Simulation summary

formula, symmetry, case, functional, cubic-to-harmonic force ratio in percent at classical thermal displacements, four-phonon share of heat-carrying phonon scattering in per cent, off-diagonal contribution to lattice thermal conductivity in percent
Er3BeCrS7, P63, at 600 K, DFT (r2SCAN), 24, 10, 28
α-LaSc3(BO3)4, -, at 600 K, DFT (r2SCAN), 19, 29, 50
InAsO4, Pnma, at 600 K, DFT (r2SCAN), 21, 16, 19
wurtzite ZnS, P63mc, at 600 K, DFT (r2SCAN), 29, 34, 1
Zn2P2S6, C2/m, at 300 K, r2SCAN+rVV10, 15, 14, 14
Cu3ScS3, R-3, at 300 K, DFT (r2SCAN), 26, 17, 22
Mn2GaCr3S8, R-3m, at 600 K, DFT (r2SCAN), 24, 9, 6
RbIn(SeO3)2, Pnma, at 300 K, DFT (r2SCAN), 17, 28, 35
βII-Li2MnSiO4, -, at 600 K, r2SCAN+U, 22, 10, 11
SrAl2As2, R-3m, at 300 K, r2SCAN+rVV10, 18, 8, 1
Ba2Cd(BO3)2, C2/m, at 300 K, DFT (r2SCAN), 15, 10, 11
half-Heusler YPdSb, -, at 600 K, DFT (r2SCAN), 23, 15, 2
ScSbTe3, Pnma, at 300 K, r2SCAN+rVV10, 21, 14, 6
Sc2WO6, P4_2/mnm, at 300 K, DFT (r2SCAN), 15, 7, 6
MgGaRhO4, Imma, at 300 K, DFT (r2SCAN), 16, 3, 1
Y3BiO7, P-1, at 600 K, DFT (r2SCAN), 21, 19, 37